monoclinic Cs₂PbSe₃ in C2/m, #12 was studied in GGA-PBEsol, where its minimum first-shell distance around Pb equals 2.565 Å and its largest Pb–ligand distance in the first coordination shell equals 2.712 Å.